Calculated properties

Within RPBE//rev-vdW-DF2, the reaction SiH3CH3* → SiH2CH3* + H* on Si-terminated TaSi2(10-12) precovered with 7.9 CH3O per nm² (1.53 nm² cell) (remark: the surface itself rearranges; the layer rearranges into a lower form than its reference; an adsorbed state may be short-lived; it may split as it lands; the layer has a lower arrangement that the search missed; counts from the reactant's rearranged layer; the top may be too high, as its layer is in a higher form than the reactant's; the search may have missed a lower arrangement of the layer; may include a further rebuilding of the surface; the barrier may be far too high, as the top wasn't joined to the reactant; no saddle, as the path falls straight to the products; the reactant is unbound in this method, so this means little) is found to have a barrier along the proposed path, relative to the adsorbed reactant of 1.53 eV. the step Al(CH3)2Cl* → Al(CH3)2* + Cl* on Cl-precovered NiAl(110) (Al/Ni termination, 7.5 Cl nm⁻²) (0.94 nm² cell) was studied in rev-vdW-DF2 (remark: this method missed its lab check on clean surfaces' barriers; the layer rearranges into a higher form than its reference, and a lower one may exist; an adsorbed state may be short-lived; no saddle was found on the path), where its barrier along the proposed path, relative to the adsorbed reactant equals 0.86 eV. the reaction MoO2I2* → MoO2I* + I* on Mo(110) precovered with 3.6 C2H5 per nm² (1.12 nm² cell) was studied in rev-vdW-DF2 (remark: this method missed its lab check on clean surfaces' barriers; the layer rearranges into a higher form than its reference, and a lower one may exist; no saddle, as the path falls straight to the products), where its barrier along the proposed path, relative to the adsorbed reactant equals 0.04 eV and its maximum energy along the proposed reaction path, relative to the gas-phase reactant equals -5.07 eV. Within r2SCAN+rVV10//rev-vdW-DF2, the reaction Ru(chd)(CO)3* → Ru(cyclo[CH2CHCHCHCHCH])(CO)3* + H* on Ru(10-15) precovered with 1.2 chd per nm² (1.69 nm² cell, chd: 1,3-cyclohexadiene) (remark: the same calculation in rev-vdW-DF2 missed its lab check on clean surfaces' barriers; an adsorbed state may be short-lived; no saddle, as the path falls straight to the products) is found to have a barrier along the proposed path, relative to the adsorbed reactant of 0.21 eV.